Q: What does r2SCAN+D3(BJ) give for a two-dimensional crystal of ordered Sn0.5Ge0.5S2 [I4_1/a] (1 ML)?
A: The nearest-neighbor distance averaged over all atoms is 2.259 Å, the distance between the outermost atomic planes is 2.925 Å and the unit cell dimension a is 5.098 Å.